{"formula": "Nb6FeSn2", "sg": "P31m", "case": "Ga substituting for Sn, 1 in 6", "xc": "PBEsol", "electronic DOS in a window of about ±0.4 eV centered on the Fermi energy [states/eV per atom]": 0.782}
{"formula": "(100)-oriented PbAgSeF surface", "sg": "P4/nmm", "case": "4.1 Å thick film", "xc": "HSE06", "theoretical band-gap energy [eV]": 2.42}
{"formula": "(100)-oriented intermetallic Ti2Al5 surface", "sg": "C2/m", "case": "11.3 Å thick film", "xc": "r2SCAN", "vacuum work function [eV]": 3.71}
{"formula": "barium niobium oxide (BaNb5O8)", "sg": "P4/m", "case": "neutral Nb self-interstitial, 28-atom supercell, elemental reference states", "xc": "r²SCAN+D3(BJ)-ATM", "formation enthalpy [eV]": 7.66}
{"formula": "(100)-oriented SnZn2GeAs4 surface", "sg": "I-4", "case": "11.5 Å thick film", "xc": "HSEsol", "theoretical band-gap energy [eV]": 0.87}
{"formula": "tin germanide (Sn3Ge13)", "sg": "Cm", "case": "neutral missing Ge atom (site 4 of 9), 32-site supercell, μ_Sn at the Sn-rich limit", "xc": "r2SCAN", "formation enthalpy [eV]": 2.65}
{"formula": "ReCl2Br2", "sg": "Immm", "xc": "HISS", "theoretical width of the largest electronic gap close to EF [eV]": 2.799, "theoretical occupied-unoccupied gap [eV]": 2.799, "maximum local spin moment [Bohr magnetons]": 1.583}
{"formula": "Na3LaCl6", "sg": "R-3", "case": "(11-20) surface, 10.5 Å film", "xc": "HSE06", "theoretical minimum vertical band gap [eV]": 5.715}